r²SCAN + Boltzmann transport with a constant mean free path gives Rb2Zn5Sb4 in Cmcm (r2SCAN-relaxed structure, b < a < c) (remark: this method missed its lab check; without dispersion, so weakly bound layers or chains may lie too far apart; its Fermi surface is small, so slight doping could change this greatly; it has a gap, or nearly one, in some functional, so may be no metal; a component's sign depends on the scattering that is assumed; the bands' parts of the mean Hall coefficient nearly cancel, so unequal scattering could change even its sign; so anisotropic that a polycrystal's value can lie far from the mean) an ordinary Hall effect (OHE) coefficient in a weak a-axis magnetic field at 295 K (negative for electrons) of -463 ×10⁻¹⁰ m³/C, an ordinary low-field Hall coefficient R_H for B ∥ b at 295 K (negative for electrons) of -332 ×10⁻¹⁰ m³/C, an ordinary weak-field Hall coefficient at 295 K with the field along the c axis (negative for electron-like carriers) of 244 ×10⁻¹⁰ m³/C and an ordinary Hall coefficient R_0 in the weak-field limit at 295 K, averaged over directions (negative for electron-like carriers) of -184 ×10⁻¹⁰ m³/C.
r²SCAN + Boltzmann transport with a constant mean free path gives La2PBr2 in P-3m1 (after r2SCAN structural relaxation) (remark: this method missed its lab check; without dispersion, so weakly bound layers or chains may lie too far apart; so anisotropic that a polycrystal's value can lie far from the mean; numerically unsure, as it hardly conducts in one direction) an ordinary Hall effect (OHE) coefficient in a weak a-axis magnetic field at 295 K (negative for electrons) of -4.60 ×10⁻¹⁰ m³/C, an ordinary weak-field Hall coefficient at 295 K with the field along the c axis (negative for electron-like carriers) of -9.09 ×10⁻¹⁰ m³/C and an ordinary Hall coefficient R_0 in the weak-field limit at 295 K, averaged over directions (negative for electron-like carriers) of -6.09 ×10⁻¹⁰ m³/C.
PBEsol + Boltzmann transport with a constant mean free path predicts that palladium ditelluride in P-3m1 (after r2SCAN structural relaxation) (remark: the same calculation in r2SCAN missed its lab check; without dispersion, so weakly bound layers or chains may lie too far apart) has an ordinary Hall effect (OHE) coefficient in a weak a-axis magnetic field at 295 K (negative for electrons) of -4.24 ×10⁻¹⁰ m³/C, an ordinary weak-field Hall coefficient at 295 K with the field along the c axis (negative for electron-like carriers) of -4.65 ×10⁻¹⁰ m³/C and an ordinary Hall coefficient R_0 in the weak-field limit at 295 K, averaged over directions (negative for electron-like carriers) of -4.38 ×10⁻¹⁰ m³/C.
LAK + Boltzmann transport with a constant relaxation time gives CaAuCd in Pnma (r2SCAN-relaxed structure, b < a < c) (remark: the same calculation in r2SCAN missed its lab check on Hall coefficients for a constant mean free path; a component's sign depends on the scattering that is assumed) an ordinary Hall effect (OHE) coefficient in a weak a-axis magnetic field at 295 K (negative for electrons) of 3.73 ×10⁻¹⁰ m³/C, an ordinary low-field Hall coefficient R_H for B ∥ b at 295 K (negative for electrons) of -2.33 ×10⁻¹⁰ m³/C, an ordinary weak-field Hall coefficient at 295 K with the field along the c axis (negative for electron-like carriers) of -0.046 ×10⁻¹⁰ m³/C and an ordinary Hall coefficient R_0 in the weak-field limit at 295 K, averaged over directions (negative for electron-like carriers) of 0.450 ×10⁻¹⁰ m³/C.
PBEsol + Boltzmann transport with a constant mean free path gives Zr5ZnSn3 in P63/mcm (after r2SCAN structural relaxation) (remark: the same calculation in r2SCAN missed its lab check; so anisotropic that a polycrystal's value can lie far from the mean) an ordinary Hall effect (OHE) coefficient in a weak a-axis magnetic field at 295 K (negative for electrons) of -3.16 ×10⁻¹⁰ m³/C, an ordinary weak-field Hall coefficient at 295 K with the field along the c axis (negative for electron-like carriers) of 14.0 ×10⁻¹⁰ m³/C and an ordinary Hall coefficient R_0 in the weak-field limit at 295 K, averaged over directions (negative for electron-like carriers) of 2.57 ×10⁻¹⁰ m³/C.
PBEsol + Boltzmann transport with a constant mean free path predicts that NbPtGe in Pnma (r2SCAN-relaxed structure, b < a < c) (remark: the same calculation in r2SCAN missed its lab check) has an ordinary Hall effect (OHE) coefficient in a weak a-axis magnetic field at 295 K (negative for electrons) of -1.76 ×10⁻¹⁰ m³/C, an ordinary low-field Hall coefficient R_H for B ∥ b at 295 K (negative for electrons) of -7.06 ×10⁻¹⁰ m³/C, an ordinary weak-field Hall coefficient at 295 K with the field along the c axis (negative for electron-like carriers) of -2.95 ×10⁻¹⁰ m³/C and an ordinary Hall coefficient R_0 in the weak-field limit at 295 K, averaged over directions (negative for electron-like carriers) of -3.92 ×10⁻¹⁰ m³/C.
PBEsol + Boltzmann transport with a constant mean free path gives Ti2Cu in I4/mmm (after r2SCAN structural relaxation) (remark: the same calculation in r2SCAN missed its lab check) an ordinary Hall effect (OHE) coefficient in a weak a-axis magnetic field at 295 K (negative for electrons) of 2.48 ×10⁻¹⁰ m³/C, an ordinary weak-field Hall coefficient at 295 K with the field along the c axis (negative for electron-like carriers) of -0.400 ×10⁻¹⁰ m³/C and an ordinary Hall coefficient R_0 in the weak-field limit at 295 K, averaged over directions (negative for electron-like carriers) of 1.52 ×10⁻¹⁰ m³/C.
HSE06 + Boltzmann transport with a constant mean free path gives Cu2TiAl in Fm-3m (r2SCAN structure) (remark: the same calculation in r2SCAN missed its lab check) a 295 K ordinary Hall coeff. (low field, − for electrons, + for holes) of -1.88 ×10⁻¹⁰ m³/C.
PBEsol + Boltzmann transport with a constant mean free path gives Pd3Ga7 in Im-3m (after r2SCAN structural relaxation) (remark: the same calculation in r2SCAN missed its lab check; the mean Hall coefficient's sign depends on the scattering that is assumed) a 295 K ordinary Hall coeff. (low field, − for electrons, + for holes) of 2.15 ×10⁻¹⁰ m³/C.
LAK + Boltzmann transport with a constant mean free path predicts that LiMg2Tl in Fm-3m (after r2SCAN structural relaxation) (remark: the same calculation in r2SCAN missed its lab check; the lattice has imaginary phonons at 295 K in one or more functionals) has a 295 K ordinary Hall coeff. (low field, − for electrons, + for holes) of 0.505 ×10⁻¹⁰ m³/C.
r²SCAN + Boltzmann transport with a constant relaxation time gives YRh3B2 in P6/mmm (after r2SCAN structural relaxation) (remark: this method missed its lab check on Hall coefficients for a constant mean free path; a component's sign depends on the scattering that is assumed; so anisotropic that a polycrystal's value can lie far from the mean) an ordinary Hall effect (OHE) coefficient in a weak a-axis magnetic field at 295 K (negative for electrons) of 1.52 ×10⁻¹⁰ m³/C, an ordinary weak-field Hall coefficient at 295 K with the field along the c axis (negative for electron-like carriers) of -1.91 ×10⁻¹⁰ m³/C and an ordinary Hall coefficient R_0 in the weak-field limit at 295 K, averaged over directions (negative for electron-like carriers) of 0.376 ×10⁻¹⁰ m³/C.
r²SCAN + Boltzmann transport with a constant relaxation time gives NaAuGe in Imm2 (r²SCAN geometry, a < b < c setting) (remark: this method missed its lab check on Hall coefficients for a constant mean free path; so anisotropic that a polycrystal's value can lie far from the mean) an ordinary Hall effect (OHE) coefficient in a weak a-axis magnetic field at 295 K (negative for electrons) of 3.80 ×10⁻¹⁰ m³/C, an ordinary low-field Hall coefficient R_H for B ∥ b at 295 K (negative for electrons) of 1.92 ×10⁻¹⁰ m³/C, an ordinary weak-field Hall coefficient at 295 K with the field along the c axis (negative for electron-like carriers) of 3.96 ×10⁻¹⁰ m³/C and an ordinary Hall coefficient R_0 in the weak-field limit at 295 K, averaged over directions (negative for electron-like carriers) of 3.23 ×10⁻¹⁰ m³/C.
r²SCAN + Boltzmann transport with a constant relaxation time predicts that Mg3Co2Ga7 in C2/c (at the r2SCAN equilibrium geometry, lattice constants ordered a < c < b) (remark: this method missed its lab check on Hall coefficients for a constant mean free path; so anisotropic that a polycrystal's value can lie far from the mean) has an ordinary Hall coefficient R_0 in the weak-field limit at 295 K, averaged over directions (negative for electron-like carriers) of 2.41 ×10⁻¹⁰ m³/C.
HSE06 + Boltzmann transport with a constant mean free path gives Ti5Si3 in P63/mcm (r2SCAN structure) (remark: the same calculation in r2SCAN missed its lab check) an ordinary Hall effect (OHE) coefficient in a weak a-axis magnetic field at 295 K (negative for electrons) of 1.47 ×10⁻¹⁰ m³/C, an ordinary weak-field Hall coefficient at 295 K with the field along the c axis (negative for electron-like carriers) of 6.44 ×10⁻¹⁰ m³/C and an ordinary Hall coefficient R_0 in the weak-field limit at 295 K, averaged over directions (negative for electron-like carriers) of 3.13 ×10⁻¹⁰ m³/C.
r²SCAN+SOC + Boltzmann transport with a constant relaxation time predicts that LiPd in P-6m2 (after r2SCAN structural relaxation) (remark: the same calculation in r2SCAN missed its lab check on Hall coefficients for a constant mean free path; so anisotropic that a polycrystal's value can lie far from the mean) has an ordinary Hall effect (OHE) coefficient in a weak a-axis magnetic field at 295 K (negative for electrons) of -1.31 ×10⁻¹⁰ m³/C, an ordinary weak-field Hall coefficient at 295 K with the field along the c axis (negative for electron-like carriers) of -1.70 ×10⁻¹⁰ m³/C and an ordinary Hall coefficient R_0 in the weak-field limit at 295 K, averaged over directions (negative for electron-like carriers) of -1.44 ×10⁻¹⁰ m³/C.
PBEsol + Boltzmann transport with a constant mean free path gives SrPd5 in P6/mmm (after r2SCAN structural relaxation) (remark: the same calculation in r2SCAN missed its lab check; the mean Hall coefficient's sign depends on the scattering that is assumed) an ordinary Hall effect (OHE) coefficient in a weak a-axis magnetic field at 295 K (negative for electrons) of 0.297 ×10⁻¹⁰ m³/C, an ordinary weak-field Hall coefficient at 295 K with the field along the c axis (negative for electron-like carriers) of 1.90 ×10⁻¹⁰ m³/C and an ordinary Hall coefficient R_0 in the weak-field limit at 295 K, averaged over directions (negative for electron-like carriers) of 0.830 ×10⁻¹⁰ m³/C.
r²SCAN + Boltzmann transport with a constant relaxation time predicts that rhombohedral nickel subsulfide (after r2SCAN structural relaxation) (remark: this method missed its lab check on Hall coefficients for a constant mean free path) has an ordinary Hall effect (OHE) coefficient in a weak a-axis magnetic field at 295 K (negative for electrons) of -0.824 ×10⁻¹⁰ m³/C, an ordinary weak-field Hall coefficient at 295 K with the field along the c axis (negative for electron-like carriers) of -1.39 ×10⁻¹⁰ m³/C and an ordinary Hall coefficient R_0 in the weak-field limit at 295 K, averaged over directions (negative for electron-like carriers) of -1.01 ×10⁻¹⁰ m³/C.
PBEsol + Boltzmann transport with a constant relaxation time predicts that YCoSi2 in Cmcm (r2SCAN structure, axes c < a < b) (remark: the same calculation in r2SCAN missed its lab check on Hall coefficients for a constant mean free path; so anisotropic that a polycrystal's value can lie far from the mean) has an ordinary Hall effect (OHE) coefficient in a weak a-axis magnetic field at 295 K (negative for electrons) of 2.47 ×10⁻¹⁰ m³/C, an ordinary low-field Hall coefficient R_H for B ∥ b at 295 K (negative for electrons) of 0.677 ×10⁻¹⁰ m³/C, an ordinary weak-field Hall coefficient at 295 K with the field along the c axis (negative for electron-like carriers) of 1.46 ×10⁻¹⁰ m³/C and an ordinary Hall coefficient R_0 in the weak-field limit at 295 K, averaged over directions (negative for electron-like carriers) of 1.54 ×10⁻¹⁰ m³/C.
r²SCAN + Boltzmann transport with a constant mean free path predicts that AgInSe2 in R-3m (r2SCAN structure) (remark: this method missed its lab check; it has a gap, or nearly one, in some functional, so may be no metal; the lattice has imaginary phonons at 295 K in one or more functionals; the mean Hall coefficient's sign depends on the scattering that is assumed; the bands' parts of the mean Hall coefficient nearly cancel, so unequal scattering could change even its sign) has an ordinary Hall effect (OHE) coefficient in a weak a-axis magnetic field at 295 K (negative for electrons) of 10.6 ×10⁻¹⁰ m³/C, an ordinary weak-field Hall coefficient at 295 K with the field along the c axis (negative for electron-like carriers) of 26.5 ×10⁻¹⁰ m³/C and an ordinary Hall coefficient R_0 in the weak-field limit at 295 K, averaged over directions (negative for electron-like carriers) of 15.9 ×10⁻¹⁰ m³/C.
LAK + Boltzmann transport with a constant relaxation time gives CaCdGe in P-62m (r2SCAN structure) (remark: the same calculation in r2SCAN missed its lab check on Hall coefficients for a constant mean free path; its Fermi surface is small, so slight doping could change this greatly; a component's sign depends on the scattering that is assumed) an ordinary Hall effect (OHE) coefficient in a weak a-axis magnetic field at 295 K (negative for electrons) of 192 ×10⁻¹⁰ m³/C, an ordinary weak-field Hall coefficient at 295 K with the field along the c axis (negative for electron-like carriers) of -385 ×10⁻¹⁰ m³/C and an ordinary Hall coefficient R_0 in the weak-field limit at 295 K, averaged over directions (negative for electron-like carriers) of -0.459 ×10⁻¹⁰ m³/C.
PBEsol + Boltzmann transport with a constant relaxation time gives Sc9Ni5Ge8 in Immm (r2SCAN structure, axes a < b < c) (remark: the same calculation in r2SCAN missed its lab check on Hall coefficients for a constant mean free path; a component's sign depends on the scattering that is assumed; may not be converged; so anisotropic that a polycrystal's value can lie far from the mean) an ordinary Hall effect (OHE) coefficient in a weak a-axis magnetic field at 295 K (negative for electrons) of 7.16 ×10⁻¹⁰ m³/C, an ordinary low-field Hall coefficient R_H for B ∥ b at 295 K (negative for electrons) of 0.427 ×10⁻¹⁰ m³/C, an ordinary weak-field Hall coefficient at 295 K with the field along the c axis (negative for electron-like carriers) of 0.031 ×10⁻¹⁰ m³/C and an ordinary Hall coefficient R_0 in the weak-field limit at 295 K, averaged over directions (negative for electron-like carriers) of 2.54 ×10⁻¹⁰ m³/C.
r²SCAN + Boltzmann transport with a constant mean free path gives ZrCu2Zn in Fm-3m (after r2SCAN structural relaxation) (remark: this method missed its lab check) a 295 K ordinary Hall coeff. (low field, − for electrons, + for holes) of 3.45 ×10⁻¹⁰ m³/C.
LAK + Boltzmann transport with a constant mean free path gives PbNb3S6 in P63/mcm (after r2SCAN structural relaxation) (remark: the same calculation in r2SCAN missed its lab check; so anisotropic that a polycrystal's value can lie far from the mean; numerically unsure, as it hardly conducts in one direction) an ordinary Hall effect (OHE) coefficient in a weak a-axis magnetic field at 295 K (negative for electrons) of 8.35 ×10⁻¹⁰ m³/C, an ordinary weak-field Hall coefficient at 295 K with the field along the c axis (negative for electron-like carriers) of 16.5 ×10⁻¹⁰ m³/C and an ordinary Hall coefficient R_0 in the weak-field limit at 295 K, averaged over directions (negative for electron-like carriers) of 11.1 ×10⁻¹⁰ m³/C.
r²SCAN+SOC + Boltzmann transport with a constant mean free path predicts that La2Te5 in Cmcm (at the r2SCAN equilibrium geometry, lattice constants ordered a < c < b) (remark: the same calculation in r2SCAN missed its lab check; without dispersion, so weakly bound layers or chains may lie too far apart; the mean Hall coefficient's sign depends on the scattering that is assumed; may not be converged; so anisotropic that a polycrystal's value can lie far from the mean; numerically unsure, as it hardly conducts in one direction) has an ordinary Hall effect (OHE) coefficient in a weak a-axis magnetic field at 295 K (negative for electrons) of -33.4 ×10⁻¹⁰ m³/C, an ordinary low-field Hall coefficient R_H for B ∥ b at 295 K (negative for electrons) of -0.001 ×10⁻¹⁰ m³/C, an ordinary weak-field Hall coefficient at 295 K with the field along the c axis (negative for electron-like carriers) of -13.1 ×10⁻¹⁰ m³/C and an ordinary Hall coefficient R_0 in the weak-field limit at 295 K, averaged over directions (negative for electron-like carriers) of -15.5 ×10⁻¹⁰ m³/C.
HSE06 + Boltzmann transport with a constant mean free path gives epsilon-nickel nitride (after r2SCAN structural relaxation) (remark: the same calculation in r2SCAN missed its lab check; so anisotropic that a polycrystal's value can lie far from the mean) an ordinary Hall effect (OHE) coefficient in a weak a-axis magnetic field at 295 K (negative for electrons) of 2.38 ×10⁻¹⁰ m³/C, an ordinary weak-field Hall coefficient at 295 K with the field along the c axis (negative for electron-like carriers) of 4.69 ×10⁻¹⁰ m³/C and an ordinary Hall coefficient R_0 in the weak-field limit at 295 K, averaged over directions (negative for electron-like carriers) of 3.15 ×10⁻¹⁰ m³/C.
LAK + Boltzmann transport with a constant relaxation time predicts that La2Al2I in P63/mmc (after r2SCAN structural relaxation) (remark: the same calculation in r2SCAN missed its lab check on Hall coefficients for a constant mean free path; without dispersion, so weakly bound layers or chains may lie too far apart; the mean Hall coefficient's sign depends on the scattering that is assumed; so anisotropic that a polycrystal's value can lie far from the mean) has an ordinary Hall effect (OHE) coefficient in a weak a-axis magnetic field at 295 K (negative for electrons) of 0.718 ×10⁻¹⁰ m³/C, an ordinary weak-field Hall coefficient at 295 K with the field along the c axis (negative for electron-like carriers) of -3.42 ×10⁻¹⁰ m³/C and an ordinary Hall coefficient R_0 in the weak-field limit at 295 K, averaged over directions (negative for electron-like carriers) of -0.662 ×10⁻¹⁰ m³/C.
HSE06 + Boltzmann transport with a constant relaxation time gives KHgAs in P63/mmc (after r2SCAN structural relaxation) (remark: the same calculation in r2SCAN missed its lab check on Hall coefficients for a constant mean free path; without dispersion, so weakly bound layers or chains may lie too far apart; its Fermi surface is small, so slight doping could change this greatly; it has a gap, or nearly one, in some functional, so may be no metal; the mean Hall coefficient's sign depends on the scattering that is assumed; may not be converged; so anisotropic that a polycrystal's value can lie far from the mean) an ordinary Hall effect (OHE) coefficient in a weak a-axis magnetic field at 295 K (negative for electrons) of -447 ×10⁻¹⁰ m³/C, an ordinary weak-field Hall coefficient at 295 K with the field along the c axis (negative for electron-like carriers) of -1990 ×10⁻¹⁰ m³/C and an ordinary Hall coefficient R_0 in the weak-field limit at 295 K, averaged over directions (negative for electron-like carriers) of -962 ×10⁻¹⁰ m³/C.
PBEsol + Boltzmann transport with a constant relaxation time gives BaAl2Ge2 in Pnma (r2SCAN structure, axes b < a < c) (remark: the same calculation in r2SCAN missed its lab check on Hall coefficients for a constant mean free path; the mean Hall coefficient's sign depends on the scattering that is assumed; so anisotropic that a polycrystal's value can lie far from the mean) an ordinary Hall effect (OHE) coefficient in a weak a-axis magnetic field at 295 K (negative for electrons) of -23.7 ×10⁻¹⁰ m³/C, an ordinary low-field Hall coefficient R_H for B ∥ b at 295 K (negative for electrons) of 8.97 ×10⁻¹⁰ m³/C, an ordinary weak-field Hall coefficient at 295 K with the field along the c axis (negative for electron-like carriers) of 5.91 ×10⁻¹⁰ m³/C and an ordinary Hall coefficient R_0 in the weak-field limit at 295 K, averaged over directions (negative for electron-like carriers) of -2.94 ×10⁻¹⁰ m³/C.
HSE06 + Boltzmann transport with a constant mean free path gives Tl in Im-3m (r2SCAN structure) (remark: the same calculation in r2SCAN missed its lab check; the lattice has imaginary phonons at 295 K in one or more functionals) a 295 K ordinary Hall coeff. (low field, − for electrons, + for holes) of -0.567 ×10⁻¹⁰ m³/C.
PBEsol + Boltzmann transport with a constant relaxation time gives Lu3Ru in Pnma (DFT-r2SCAN optimised structure, c_0 < a_0 < b_0) (remark: the same calculation in r2SCAN missed its lab check on Hall coefficients for a constant mean free path) an ordinary Hall effect (OHE) coefficient in a weak a-axis magnetic field at 295 K (negative for electrons) of -5.74 ×10⁻¹⁰ m³/C, an ordinary low-field Hall coefficient R_H for B ∥ b at 295 K (negative for electrons) of -7.05 ×10⁻¹⁰ m³/C, an ordinary weak-field Hall coefficient at 295 K with the field along the c axis (negative for electron-like carriers) of -3.32 ×10⁻¹⁰ m³/C and an ordinary Hall coefficient R_0 in the weak-field limit at 295 K, averaged over directions (negative for electron-like carriers) of -5.37 ×10⁻¹⁰ m³/C.
r²SCAN+SOC + Boltzmann transport with a constant mean free path predicts that Chevrel-type CdMo6S8 (after r2SCAN structural relaxation) (remark: the same calculation in r2SCAN missed its lab check) has an ordinary Hall effect (OHE) coefficient in a weak a-axis magnetic field at 295 K (negative for electrons) of 1.29 ×10⁻¹⁰ m³/C, an ordinary weak-field Hall coefficient at 295 K with the field along the c axis (negative for electron-like carriers) of -5.44 ×10⁻¹⁰ m³/C and an ordinary Hall coefficient R_0 in the weak-field limit at 295 K, averaged over directions (negative for electron-like carriers) of -0.951 ×10⁻¹⁰ m³/C.
r²SCAN+SOC + Boltzmann transport with a constant relaxation time predicts that NaCl-type lutetium monotelluride (after r2SCAN structural relaxation) (remark: the same calculation in r2SCAN missed its lab check on Hall coefficients for a constant mean free path; without dispersion, so weakly bound layers or chains may lie too far apart; the lattice has imaginary phonons at 295 K in one or more functionals) has a 295 K ordinary Hall coeff. (low field, − for electrons, + for holes) of -2.44 ×10⁻¹⁰ m³/C.